Computed values

Crystal	Symmetry	Case	Method	Result
AlGe2Se	#164	-	r²SCAN+rVV10	E_f -0.4 eV per atom
lithium diselenide (Li2Se2)	#194	-	HSE06	calculated energy gap 1.0 eV
PbHBr	P4/nmm	-	r²SCAN+rVV10	magnetization M 0.0 Bohr magnetons per atom
K2Na(BF4)F2	#121	-	r2SCAN	pressure derivative of the highest zone-centre vibrational frequency 4.15 cm⁻¹ per GPa; mode Grüneisen parameter of the highest-frequency zone-center phonon 0.12; Raman pressure coefficient ∂ω/∂p (highest-frequency Raman line) 4.15 cm⁻¹ per GPa; lowest Grüneisen coefficient of Brillouin-zone-centre vibrations with frequencies exceeding 50 cm⁻¹ 0.12; bulk modulus under hydrostatic pressure 31 GPa; maximum phonon frequency ω_max at the Gamma point (no NAC) 1069 cm^-1
GaSbO4	P21/c	-	r²SCAN+rVV10	magnetization M 0.0 Bohr magnetons per atom
lead hafnium titanium oxide Pb2HfTiO6	#107	-	r2SCAN	conduction-band density of states effective mass 2.34 mₑ; minimum directional electron effective mass 0.73 mₑ; m*e along the heaviest axis 35.63 mₑ; splitting between the lowest and next conduction bands at the conduction band minimum 0.63 eV; hole DOS mass 1.00 mₑ; smallest principal effective mass of holes 0.47 mₑ
tantalum molybdenum nitride TaMoN2	#187	-	r2SCAN	magnetization M 0.0 Bohr magnetons per atom
barium cerium arsenide BaCeAs2	#194	-	HSE06	calculated smallest direct gap 1.21 eV
intermetallic ThPd2	#139	-	r2SCAN	electrical resistivity of a square nanowire 8 nm wide at 300 K (r2SCAN) 19.4 μΩ cm
intermetallic Ra2Pt	#164	-	PBEsol	electron-phonon-coupling-weighted log-average phonon energy 5.3 meV; λ × mean-squared phonon energy 6 meV²
barium niobium oxide Ba3Nb2O7	#139	wavelength: 633, thickness: 200	PBEsol, from the optical spectrum	free-carrier plasma energy 3.40 eV
intermetallic ZrGaAl2	#139	-	PBEsol	phonon-limited resistivity along the most conductive direction at 300 K 11.32 μΩ cm; electrical resistivity anisotropy ratio (max/min) 1.11; phonon contribution to the electrical resistivity at 77 K (Ziman formula) 1.42 μΩ cm; phonon-limited (1/ρ)(dρ/dT) at T = 300 K 0.38 % per K; electron mean free time in the Drude model at 300 K 18.5 fs; ħω_p (PBEsol) 4.75 eV